{"formula": "HfRh2Pt", "sg": "P4/mmm", "xc": "PBEsol+SOC", "density of states within about 0.2 eV of the Fermi energy [states/eV per atom]": 0.642}